First-principles data

r2SCAN meta-GGA predicts that Ir2Zn3 (#12) has an Ir-site V_zz of -11.5 ×10²¹ V/m², a η_Q(Ir) of 0.57, an Ir quadrupolar coupling magnitude of 226 MHz and a highest Ir NQR frequency of 119 MHz.

r2SCAN meta-GGA predicts that MnNiAu (Imm2) has an Au-site V_zz of -11.5 ×10²¹ V/m², a η_Q(Au) of 0.62, an Au quadrupolar coupling magnitude of 152 MHz and a highest Au NQR frequency of 80.7 MHz.

r2SCAN meta-GGA gives IrZnSn (#129) an Ir-site V_zz of 3.78 ×10²¹ V/m², a η_Q(Ir) of 0.00, an Ir quadrupolar coupling magnitude of 74.5 MHz and a highest Ir NQR frequency of 37.2 MHz.

r2SCAN meta-GGA gives TaNiIr (#12) an Ir-site V_zz of 5.25 ×10²¹ V/m² and a η_Q(Ir) of 0.64.

r2SCAN meta-GGA gives Pd3Au2In3 (P63/mcm) an Au-site V_zz of -14.4 ×10²¹ V/m² and a η_Q(Au) of 0.00.

r2SCAN meta-GGA gives Ir2ZnGa2 (P4/mbm) an Ir-site V_zz of -14.6 ×10²¹ V/m², a η_Q(Ir) of 0.62, an Ir quadrupolar coupling magnitude of 288 MHz and a highest Ir NQR frequency of 153 MHz.

r2SCAN meta-GGA gives CoRh4Pt (P4/mmm) a Pt-site V_zz of 2.41 ×10²¹ V/m² and a η_Q(Pt) of 0.00.

r2SCAN meta-GGA predicts that Ti12PtIn3 (#123) has a Pt-site V_zz of 9.93 ×10²¹ V/m² and a η_Q(Pt) of 0.00.

r2SCAN meta-GGA predicts that PtAuZn2 (#25) has a Pt-site V_zz of -13.6 ×10²¹ V/m², a η_Q(Pt) of 0.10, an Au-site V_zz of -3.65 ×10²¹ V/m², a η_Q(Au) of 0.83, an Au quadrupolar coupling magnitude of 48.3 MHz and a highest Au NQR frequency of 26.8 MHz.

r2SCAN meta-GGA gives PtCuIn (#129) a Pt-site V_zz of -1.75 ×10²¹ V/m² and a η_Q(Pt) of 0.00.

r2SCAN meta-GGA predicts that La2IrPdAu (#129) has an Au-site V_zz of -26.0 ×10²¹ V/m², a η_Q(Au) of 0.00, an Au quadrupolar coupling magnitude of 343 MHz and a highest Au NQR frequency of 172 MHz.

r2SCAN meta-GGA predicts that PdAg2Au (#139) has an Au-site V_zz of 7.75 ×10²¹ V/m², a η_Q(Au) of 0.00, an Au quadrupolar coupling magnitude of 102 MHz and a highest Au NQR frequency of 51.2 MHz.

r2SCAN meta-GGA gives Ce2Pt2Cd (#127) a Pt-site V_zz of 24.1 ×10²¹ V/m² and a η_Q(Pt) of 0.58.

r2SCAN meta-GGA gives Ca2CuIrN2 (#47) an Ir-site V_zz of -64.1 ×10²¹ V/m², a η_Q(Ir) of 0.09, an Ir quadrupolar coupling magnitude of 1264 MHz and a highest Ir NQR frequency of 633 MHz.

r2SCAN meta-GGA predicts that La3RhIrPdSn3 (P-6) has an Ir-site V_zz of 47.1 ×10²¹ V/m², a η_Q(Ir) of 0.00, an Ir quadrupolar coupling magnitude of 929 MHz and a highest Ir NQR frequency of 464 MHz.

r2SCAN meta-GGA predicts that PtAgAu2Sn6 (#14) has a Pt-site V_zz of 9.54 ×10²¹ V/m², a η_Q(Pt) of 0.10, an Au-site V_zz of 14.6 ×10²¹ V/m² and a η_Q(Au) of 0.62.

r2SCAN+rVV10 predicts that RbAuTe (#194) has an Au-site V_zz of 40.1 ×10²¹ V/m² and a η_Q(Au) of 0.00.

r2SCAN+rVV10 gives BaCa2Ir (#63) an Ir-site V_zz of -14.0 ×10²¹ V/m², a η_Q(Ir) of 0.46, an Ir quadrupolar coupling magnitude of 276 MHz and a highest Ir NQR frequency of 143 MHz.

r2SCAN meta-GGA gives Ba3Pt2Sn4 (#12) a Pt-site V_zz of 20.0 ×10²¹ V/m² and a η_Q(Pt) of 0.52.

r2SCAN meta-GGA gives ScPt2Au (I4/mmm) a Pt-site V_zz of 16.7 ×10²¹ V/m², a η_Q(Pt) of 0.00, an Au-site V_zz of -24.5 ×10²¹ V/m², a η_Q(Au) of 0.00, an Au quadrupolar coupling magnitude of 324 MHz and a highest Au NQR frequency of 162 MHz.

r2SCAN meta-GGA gives Gd2IrO6 (#19) an Ir-site V_zz of -7.34 ×10²¹ V/m², a η_Q(Ir) of 0.67, an Ir quadrupolar coupling magnitude of 145 MHz and a highest Ir NQR frequency of 77.6 MHz.

r2SCAN meta-GGA gives SrPtSi2 (Cmcm) a Pt-site V_zz of -8.96 ×10²¹ V/m² and a η_Q(Pt) of 0.76.

r2SCAN meta-GGA predicts that U2Pt2In (#127) has a Pt-site V_zz of 28.1 ×10²¹ V/m² and a η_Q(Pt) of 0.42.

r2SCAN meta-GGA predicts that Ba4AgAuO (Cmcm) has an Au-site V_zz of 13.6 ×10²¹ V/m², a η_Q(Au) of 0.98, an Au quadrupolar coupling magnitude of 179 MHz and a highest Au NQR frequency of 103 MHz.

r2SCAN+rVV10 gives Fr5AuPoO2 (#123) an Au-site V_zz of -61.3 ×10²¹ V/m², a η_Q(Au) of 0.00, an Au quadrupolar coupling magnitude of 810 MHz and a highest Au NQR frequency of 405 MHz.

r2SCAN meta-GGA predicts that NbIrAuZn (#99) has an Ir-site V_zz of 9.78 ×10²¹ V/m² and a η_Q(Ir) of 0.00.

r2SCAN meta-GGA gives MgAu3 (#194) an Au-site V_zz of -6.37 ×10²¹ V/m² and a η_Q(Au) of 0.86.

r2SCAN meta-GGA gives Sr2NiIr2 (Immm) an Ir-site V_zz of -10.1 ×10²¹ V/m², a η_Q(Ir) of 0.32, an Ir quadrupolar coupling magnitude of 200 MHz and a highest Ir NQR frequency of 101 MHz.

r2SCAN meta-GGA predicts that Ca4PtCu3 (Pmm2) has a Pt-site V_zz of 13.8 ×10²¹ V/m² and a η_Q(Pt) of 0.72.

r2SCAN meta-GGA predicts that Mg2OsH4 (#63) has an Os-site V_zz of -10.4 ×10²¹ V/m² and a η_Q(Os) of 0.61.

r2SCAN meta-GGA predicts that Li8IrO6 (R-3) has an Ir-site V_zz of 38.2 ×10²¹ V/m², a η_Q(Ir) of 0.06, an Ir quadrupolar coupling magnitude of 753 MHz and a highest Ir NQR frequency of 377 MHz.

r2SCAN meta-GGA predicts that IrPS (#29) has an Ir-site V_zz of -3.78 ×10²¹ V/m², a η_Q(Ir) of 0.53, an Ir quadrupolar coupling magnitude of 74.6 MHz and a highest Ir NQR frequency of 39.0 MHz.